Computed values

As measured, MnO (Fm-3m) has an ordered moment of 4.8 μB (for Mn). We ran r2SCAN on rock salt manganous oxide (space group Fm3̄m) (remark: not the ground state) and found that its density of states within about 0.2 eV of the Fermi level is 0.071 states/eV per atom, its spin polarisation near the Fermi level is 43.80 % and its largest spin moment on one atom is 4.447 μB.

When ZnMg₃Te₄ (space group P4̄3m) (-2% biaxial strain in the (111) plane) is calculated with PBE, the hole mass (harmonic mean over directions) is 0.349 m_e, the energy relative to the unstrained cell is 5.796 meV/atom and the mean in-plane stress, positive in tension is -1.411 GPa.